rev-vdW-DF2 gives a bilayer of H-MoSTe (S-Mo-Te from the bottom) on WSe2 sliding from AbA BcB to AbA CaC stacking (site letters run upward, cations lowercase and anions uppercase, layers constrained to equal in-plane lattice constants) (remark: not checked against measurements; sensitive to the choice of valence shells) an interlayer binding energy (in AbA BcB stacking) of 23.57 meV/Å², a sliding barrier (out of AbA BcB stacking) of 23.92 meV per unit cell, a sliding barrier per area (out of AbA BcB stacking) of 2.507 meV/Å², an activation energy for sliding away from AbA CaC stacking of 13.51 meV per unit cell and a peak interlayer shear stress (out of AbA BcB stacking) of 622 MPa.